Calculated properties

[RPBE//rev-vdW-DF2] Zr(CH2) adsorbed on Al-terminated D023-ZrAl3(110) (remark: the same calculation in rev-vdW-DF2 missed its lab check): formation energy, ΔE_form, using solid Zr, CH4 gas and H2 gas as references = 1.11 eV
[HSE06-D3(BJ)//r²SCAN+rVV10 with a CCSD(T) cluster correction] α-cristobalite SiO2(101) with 4.9 single silanols per nm², reaction O-SiH(OH)2* + H2O → O-Si(OH)3* + H2 (co-reactant's ligand exchange; following O-H* + SiH(NMe2)3 → O-SiH(NMe2)2* + HNMe2 and then O-SiH(NMe2)2* + H2O → O-SiH(NMe2)(OH)* + HNMe2 and then O-SiH(NMe2)(OH)* + H2O → O-SiH(OH)2* + HNMe2; the grafted Si is bonded to one O of the surface), 1.63 nm² cell (remark: not checked against measurements): ΔE_ads of the pre-reaction complex (negative when bound) = -0.74 eV, reaction energy from separated reactants to separated products = -0.86 eV, energy of the adsorbed products relative to the separated reactants, prior to desorption = -0.97 eV, E_des of the gas-phase product = 0.11 eV
[DFT-r2SCAN] near-interface N vacancy in Al2O3/Al0.25Ga0.75N(0001), 0.9 Å into the Al0.25Ga0.75N from interface 2, the N face, (000-1), of Al0.25Ga0.75N against Al2O3, total charge +2, reaction: H in the N vacancy → the vacancy + H on a nearby anion (remark: one path at one site in one model; not checked against measurements): forward energy barrier = 1.97 eV
[all-electron r²SCAN ΔSCF on r²SCAN+rVV10 geometries] gaseous tetrafluoroethylene (C2F4), C atom (bonded to 2 F and C; one of 2 alike), in the isolated-molecule limit: C 1s core-level shift with respect to C bound to 4 H atoms in gaseous CH4 = 5.35 eV